First-principles data

According to RPBE on r2SCAN geometries, Tiᵢ migration in TaN (space group P-62m, no. 189) (remark: not checked against measurements; may not be converged with the cell's size) has a solution energy at the highest saddle (against bulk Ti) of 9.06 eV.